DFT results

Experiment gives YFeAl (MgZn2 type, P63/mmc) a saturation moment per atom of 0.033 μB. We ran r²SCAN on YFeAl [Imma] and found that its magnetization M is 0.00 μB/atom.
We ran r²SCAN on Y3Au2Si3 [Cmcm] and found that its magnetization M is 0.14 μB/atom.
We ran r2SCAN+U on CuMnV4O12 [C2] and found that its magnetization M is 0.22 μB/atom.
When Sr4Ru3O12 [Pmn21] is calculated with r²SCAN, the magnetization M is 0.12 μB/atom.
When KCdCrCl6 [P-31c] is calculated with r2SCAN+U+rVV10, the magnetization M is 0.00 μB/atom.
When U3ZrC4 [P2/c] is calculated with r²SCAN, the magnetization M is 0.00 μB/atom.
We ran r2SCAN+U+rVV10 on FeTe2O5Cl [P21/c] and found that its magnetization M is 0.00 μB/atom.
We ran r2SCAN+U on LaNpF6 [Amm2] and found that its magnetization M is 0.50 μB/atom.